First-principles data

compound, system, method, remark, lower limit of log10 r_uptake(Ru(0001)) − log10 r_uptake(HfO₂) at 150 °C, "upper bound on log10 of the uptake-rate ratio, Ru(0001) to HfO₂, at 150 °C"
clean Ru(0001) compared with amorphous HfO₂ with an OH density of 6.7 nm⁻², "initial uptake of (cyclopentadienyl)tris(dimethylamido)hafnium after the inhibitor 1,3-dimethylimidazol-2-ylidene (100 Pa; a full layer wherever it stays), precursor pressure of 10 Pa", transition-state theory on rev-vdW-DF2//r2SCAN+rVV10 (no better than guessing on published processes), "this method missed its lab check on sticking probabilities; first steps on ideal surfaces, not a film's selectivity; one patch of a glass that a learned potential made; the limits are for a further step that takes 1 s or no time; this approach missed its lab check on selectivity; uptake on Ru(0001) may be too low", -49.3, -45.5